formula  space group  case  functional  remark  result
VO4  C2/c  -  TM  -  calculated electronic band gap 1.47 eV
MoTlOCl4  C2  +1.5% biaxial strain in the (100) plane  vdW-DF-C09  -  net magnetization 0.14 μ_B/atom
Li2BaCaP2  P-3m1  -  DFT (LDA)  doubtful  relative permittivity ε_r (electronic contribution, averaged over directions) 9.395; orientationally averaged refractive index in the long-wavelength limit 3.065
ZrZnAl2  P4/mmm  on the lattice of ZrAuAl2  DFT-r2SCAN  without LO-TO splitting  top zone-centre optical mode 315 1/cm